Simulation summary

* the transition state of the gas-phase protolysis Ir(acac)(CO)2 + HI → IrI(CO)2 + Hacac, singlet path; Hacac: acetylacetone (enol), acac: acetylacetonate: ωB97X-D3(BJ) Ir-O distance (breaking bond) 2.08 Å, Ir-O Mayer bond order (breaking bond) 0.65, H-I distance (breaking bond) 2.03 Å, H-I Mayer bond order (breaking bond) 0.43, Ir-I distance (forming bond) 3.24 Å, Ir-I Mayer bond order (forming bond) 0.28